DFT results

Calculations on the (11-20) surface of AuCu5Sn6 intermetallic (R-3, No. 148) (3.6 Å thick) with vdW-DF-cx yield a density of states within about 0.2 eV of the Fermi energy of 0.563 states/eV per atom.
With LDA, we obtain for orthorhombic strontium zirconium oxide (Pnma, No. 62) a theoretical width of the largest electronic gap close to EF of 3.660 eV and a theoretical E_LUMO − E_HOMO of 3.660 eV.
Calculations on the (0 1 0) surface of LaCo2Ga5 intermetallic (Immm, No. 71) (6.8 Å thick) with HSE06 (remark: doubtful: it includes the strain energy of another functional's geometry) yield a surface energy γ of 1.3 J m-2.
Calculations on vanadium on the Pt site in CuPtF6 (copper platinum fluoride) (P-1, No. 2) (1 of 6 replaced) with r2SCAN+rVV10 (remark: doubtful) yield a total spin moment per cell of 5 Bohr magnetons and a largest atomic spin magnetic moment of 0.782 Bohr magnetons.
Calculations on the (11-20) surface of Cs2Y2S3Te (P3m1) (10.3 Å film) with HSE06 yield an ionisation energy of 4.0 eV.
Calculations on Na on the vanadium site (site 2 of 4) in SrV4O10 (strontium vanadium oxide) (P-1, No. 2) (1 of 8 replaced) with r2SCAN+D3(BJ)-ATM yield a total spin moment per cell of 0.000 Bohr magnetons and a largest atomic spin magnetic moment of 0.883 Bohr magnetons.
Calculations on Ba2CaB2Se2S4 (P-1, No. 2) with PBEsol yield an average volume per atom of 24 Å³/atom.
With r2SCAN+D3(BJ), we obtain for Ti on the Ga site (site 2 of 3) in InGa5Sb6 (indium gallium antimonide) (P2, No. 3) (1 of 10 replaced) a substitution energy of 0.9 eV.
With r²SCAN, we obtain for the (1 1 0) surface of Pd8ZnIn2 intermetallic (C2/m, No. 12) (11.7 Å thick) a density of states within about 0.2 eV of the Fermi energy of 0.394 states/eV per atom.
With r2SCAN+rVV10, we obtain for the (1 1 0) surface of Fe2Al intermetallic (I41/amd, No. 141) (7.6 Å thick) a total magnetic moment per atom of 1.7 Bohr magnetons per atom.
With r²SCAN, we obtain for the (100) surface of CoPt4Ni4 (I4/mmm) (11.9 Å film) a surface energy γ of 2.2 J m-2.
With r2SCAN+D4, we obtain for Lu4SO7 (Cm, No. 8) an average volume per atom of 13 Å³/atom.
Calculations on Ta4WRu (P4/mmm) with MS-B86bl yield a density of states within about 0.2 eV of the Fermi energy of 0.494 states/eV per atom.
With HSE06, we obtain for the ordered PbS0.6Se0.4(1 0 0) surface (C2/m, No. 12) (12.2 Å thick) a theoretical band gap Eg of 1.5 eV.
With r2SCAN+D3(BJ), we obtain for HfTi2Te6 (hafnium titanium telluride) (P-31m, No. 162) a heat of formation of -0.9 eV/atom.
Calculations on TiNb2Cu (P4mm) with PBEsol yield a softest optical mode frequency at q = 0 (negative if unstable) of 129.5 cm-1.
Calculations on neutral antisite Ga on the P sublattice (site 1 of 6) in In5GaP6 (indium gallium phosphide) (P3m1, No. 156) (36-atom supercell) with PBEsol yield a largest atomic spin magnetic moment of 0.011 Bohr magnetons.
Calculations on the (1 1 0) surface of Ru2PtNiAl4 intermetallic (P4mm, No. 99) (6.4 Å thick) with r²SCAN yield a vacuum work function of 4.8 eV.
Calculations on Te (P3121) with r²SCAN yield an a of 4.606 Å and a cell length c of 5.911 Å. As measured, it has a = 4.46, c = 5.93 Å (A8).
With r²SCAN, we obtain for P on the O site (3-fold site) in a sheet of palladium(II) selenite (1 of 18 replaced) an a of 6.481 Å, a b of 7.221 Å, a height difference Δz between the highest and lowest atoms of 5.682 Å, an average of the 3 shortest interatomic distances from the doping site of 1.972 Å and an areal strain based on area per atom of -0.544 %.
Calculations on Na2ThP2 (sodium thorium phosphide) (P-3m1, No. 164) with SevenNet-0 (machine-learned potential) yield a GH of 25.49 GPa, an isotropic Young's modulus in the Voigt–Reuss–Hill (VRH) scheme of 64.37 GPa, an elastic stiffness constant C11 of 93.96 GPa, an elastic stiffness constant C12 of 40.32 GPa, an elastic stiffness constant C13 of 28.39 GPa and an elastic stiffness constant C33 of 50.38 GPa.
Calculations on Sn on the W site in strontium tungsten oxide (C2/c, No. 15) (1 of 4 replaced) with r²SCAN yield an a of 7.876 Å, a b of 11.72 Å, a cell length c of 5.617 Å, an average of the 4 shortest interatomic distances from the doping site of 1.989 Å and a volumetric strain based on volume per atom of -0.219 %.
With MEAM (force field), we obtain for MnFe3 intermetallic (I4/mmm, No. 139) a softest optical mode frequency at q = 0 (negative if unstable) of 158.2 cm-1.
With r2SCAN+rVV10, we obtain for Hf6MnZn5 intermetallic (Immm, No. 71) a theoretical band gap Eg of 0.0 eV.